Calculated properties

Task: estimate the DFT (r2SCAN) result for hexagonal Ti₆Sn₂As [P6̄2m].
Answer: volume per atom 18 Å3/atom

Task: estimate the hybrid DFT (HSE06) result for orthorhombic Ba₂CdAs₂ [Ibam].
Answer: cell length a 7.210 angstrom, b 13.51 angstrom, unit-cell edge length c 6.729 angstrom, mass per unit volume 5.441 g/cc, average nearest-neighbor distance ⟨dNN⟩ 2.999 angstrom and minimum first-shell distance around Cd 2.763 angstrom